{"compound": "(010) Co18Ge17B surface", "space_group": "Cm", "method": "RPBE", "remark": "on the Ge11B side of (010), O next to B, H to Ge", "ΔE‡(H2O* dissociation, RPBE) [eV]": 0.10, "RPBE transition-state energy for H2O dissociation [eV]": -0.30, "dissociative chemisorption energy of H2O with fragments on neighbouring sites at the RPBE level [eV]": -1.40}
{"compound": "(111) PdBa2GeSi2 surface", "space_group": "Pmm2", "method": "RPBE", "remark": "on the Si side of (111), O nearest to Ba, H to Si", "ΔE‡(H2O* dissociation, RPBE) [eV]": 0.18, "RPBE transition-state energy for H2O dissociation [eV]": -0.35}